Simulation summary

| formula | system | theory | remark | bond length B-Cl [Å] | shortest bond length B-Mo (to the surface) [Å] | longest bond length B-Mo (to the surface) [Å] | height above the adsorbate-free surface's top heavy atom [Å] |
|---|---|---|---|---|---|---|---|
| adsorbate-free Mo(110) | B atom (in BCl; bonded to Cl, and to 4 Mo of the surface) of reacted BCl3 (split into BCl (on Mo) and 2 × Cl (on Mo)), 0.89 nm⁻² coverage | r2SCAN+rVV10 | other products may be lower | 1.77 | 2.19 | 2.58 | 1.5 |